{"compound": "As₂Cs₃Cu₂K", "space_group": "Pm", "method": "r2SCAN+rVV10 shifted to the HSE06 gap", "refractive index in the long-wavelength limit": 2.54, "electronic dielectric constant": 6.45, "refractive index at 589 nm": 3.05, "birefringence in the long-wavelength limit": 0.269, "Δn(589 nm)": 0.768, "direct absorption onset at α = 1 μm⁻¹ [eV]": 1.69}